formula  functional  energy relative to the initial configuration [eV]
Si: the Si(001) surface with 1 C and 2 H added, and 2 Si removed, structure 93ed4d  Ours   (PBEsol)  -1.28
Al2O3: α-Al2O3 with 1 C, 2 O and 2 H added, and 1 Al removed, in charge state −1, structure 578d73  Ours   (PBEsol)  -2.52
defective HfO₂ (monoclinic, atoms added: 1 F + 3 O + 1 Si, atoms removed: 1 Hf, charge state: −1, structure ID 595554)  Ours   (PBEsol)  1.99
MoSe2: monolayer MoSe2 with 1 Mo, 1 Ti and 1 H added, structure c5006e  Ours   (PBEsol)  0.53
SiC: 4H-SiC with 2 Cl and 1 H added, in charge state +2, structure 5b0e5e  Ours   (PBEsol)  -0.81
InP: the InP(110) surface with 2 O and 1 S added, structure eee3bc  Ours   (PBEsol)  -0.52
SiO2: α-quartz with 1 B, 1 Na and 1 H added, and 1 O removed, in charge state +2, structure ad0a67  Ours   (PBEsol)  0.16
AlN: AlN with 1 C and 2 O added, and 2 N removed, in charge state −2, structure 219ca1  Ours   (PBEsol)  -0.45
BN: monolayer hexagonal BN with 2 N removed, structure debe3f  r²SCAN  -1.68
Ge: the Ge(001) surface with 3 P and 3 H added, structure 03e4b9  Ours   (PBEsol)  0.23
GaN: GaN with 1 F, 1 Mg and 2 H added, and 1 Ga and 1 N removed, in charge state +1, structure 1eb194  r²SCAN  0.29
GaAs: GaAs with 1 As, 1 Zn and 1 H added, and 2 Ga removed, in charge state −2, structure 88d531  Ours   (PBEsol)  -0.51